Simulation summary

1. nickel bismuth titanium sulfide NiBi2TiS6 (space group R3, no. 146), mercury on the bismuth site (site 2 of 2), 1/8 substitution: DFT (PBEsol) (remark: not the ground state) length of lattice vector a 6.529 angstrom, c 16.19 angstrom, mean distance between the dopant and its 6 nearest neighbours 2.878 angstrom, volumetric strain based on volume per atom -2.052 %
2. VWN2 (space group Imm2): DFT (PBEsol) length of lattice vector a 2.802 angstrom, length of lattice vector b 5.473 angstrom, c 4.833 angstrom, density 11.77 g cm⁻³, average nearest-neighbor distance 2.109 angstrom, min. internuclear distance 2.107 angstrom
3. Co (space group Fm-3m): DFT (PBEsol) length of lattice vector a 3.465 angstrom [observed: a = 3.55 Å (fcc (β), 293 K)]
4. manganese telluride (space group P-3m1, no. 164), iron on the manganese site, (0001)-oriented, in-plane biaxial strain of -3%, 1 of 18 sites doped: DFT (PBE) length of lattice vector a 3.964 angstrom, c 6.593 angstrom, mean distance between the dopant and its 6 nearest neighbours 2.791 angstrom, volumetric strain based on volume per atom -0.567 %
5. lithium silver indium sulfide LiAgIn2S4 (space group C2, no. 5): DFT (PBEsol) length of lattice vector a 8.125 angstrom, length of lattice vector b 11.21 angstrom, c 5.745 angstrom, density 4.242 g cm⁻³, average nearest-neighbor distance 2.445 angstrom, average distance d_avg from Li to the 4 nearest atoms 2.422 angstrom
6. intermetallic ZrWAl6 (space group C2/m, no. 12), tin on the aluminum site (next to 8 Al, 2 W and 2 Zr), biaxial ε_∥ = +1% on (001) ≡ {101}_tet, 8.33% Sn: DFT (PBEsol) length of lattice vector a 9.490 angstrom, length of lattice vector b 3.883 angstrom, c 7.734 angstrom, mean distance between the dopant and its 12 nearest neighbours 2.912 angstrom, volumetric strain based on volume per atom 1.189 %
7. scandium nitride (space group I4/mmm, no. 139), carbon on the nitrogen site, (001)-oriented, in-plane biaxial strain of -1%, 1 of 16 sites doped: DFT (PBEsol) length of lattice vector a 3.126 angstrom, c 4.517 angstrom, mean distance between the dopant and its 6 nearest neighbours 2.243 angstrom, volumetric strain based on volume per atom 0.404 %
8. intermetallic Pd3Ni5 (space group Pm, no. 6), cobalt on the palladium site (next to 4 Ni and 8 Pd), x_Co = 8.33%: DFT (PBEsol) length of lattice vector a 4.459 angstrom, length of lattice vector b 2.602 angstrom, c 8.319 angstrom, mean distance between the dopant and its 12 nearest neighbours 2.591 angstrom, volumetric strain based on volume per atom -1.159 %
9. WMoS2Se2 (space group P3m1), Ti substituting for Mo, 1 in 4: PBE+D3(BJ) length of lattice vector a 3.235 angstrom, c 12.29 angstrom, mean distance between the dopant and its 6 nearest neighbours 2.459 angstrom, volumetric strain based on volume per atom 0.230 %
10. tungsten ruthenium oxide WRu3O8 (space group P2/m, no. 10): DFT (PBE) length of lattice vector a 4.628 angstrom, length of lattice vector b 3.059 angstrom, c 9.279 angstrom, density 7.773 g cm⁻³, average nearest-neighbor distance 1.949 angstrom, ∠(a, c) of the conventional cell 90.55 degrees
11. titanium orthosilicate (space group Cmmm, no. 65): DFT (PBE) length of lattice vector a 6.297 angstrom, length of lattice vector b 6.363 angstrom, c 2.804 angstrom, density 4.137 g cm⁻³, average nearest-neighbor distance 1.840 angstrom, min. internuclear distance 1.820 angstrom
12. yttrium rhodium silicide YRh2Si2 (space group I4/mmm, no. 139), platinum on the rhodium site, 1/10 substitution: r2SCAN meta-GGA length of lattice vector a 4.040 angstrom, c 9.982 angstrom, mean distance between the dopant and its 4 nearest neighbours 2.440 angstrom, volumetric strain based on volume per atom 0.200 %
13. PdNiGeSi (space group P2_1, no. 4), platinum on the nickel site, 1/8 substitution: r2SCAN meta-GGA length of lattice vector a 4.611 angstrom, length of lattice vector b 4.413 angstrom, c 5.689 angstrom, mean distance between the dopant and its 10 nearest neighbours 2.625 angstrom, volumetric strain based on volume per atom 1.764 %
14. strontium magnesium nitride SrMg2N2 (space group P-3m1, no. 164), antimony on the magnesium site, x_Sb = 12.5%: DFT (PBE) length of lattice vector a 3.644 angstrom, c 6.696 angstrom, mean distance between the dopant and its 4 nearest neighbours 2.443 angstrom, volumetric strain based on volume per atom 4.914 %
15. W2SSe3 (space group C2/m, no. 12), chlorine on the selenium site (site 2 of 3), x_Cl = 16.7%: PBE+D3(BJ) length of lattice vector a 26.07 angstrom, length of lattice vector b 3.222 angstrom, c 5.573 angstrom, mean distance between the dopant and its 3 nearest neighbours 2.542 angstrom, volumetric strain based on volume per atom -0.789 %
16. CuPt-type InGaAs2: DFT (PBEsol) length of lattice vector a 4.160 angstrom, c 20.45 angstrom